Simulation summary

When antipolar orthorhombic (Pbca) Hf0.5Zr0.5O2 with Tb on 12.5% of the cation sites and compensating vacancies on 3.12% of the O sites (stress-free, one quasi-random Hf14Zr14Tb4O62 cell) is calculated with HSE06 on r2SCAN+rVV10 geometries (remark: not checked against measurements), the relative energy (polar Pca2_1 phase = 0) is 1.4 meV per formula unit.
When HfO2:La,V (6.25 and 6.25 cat%, respectively) in the monoclinic P21/c phase (fully relaxed, single Hf28La2V2O64 SQS) is calculated with DFT (LDA) (remark: not checked against measurements), the relative energy (polar Pca2_1 phase = 0) is -27.6 meV per formula unit.